Simulation summary

Compound & Symmetry & System & Theory & Result \\
\hline
BiPd2 & Cmc2_1 & on the lattice of Pd2Sb & HSEsol & density of states within about 0.4 eV of the Fermi level 0.218 states/eV per atom \\
SnPb4S3Se2 & I4/mmm & - & MACE-MPA-0 (machine-learned potential) & volume 28.1 Å³ per atom \\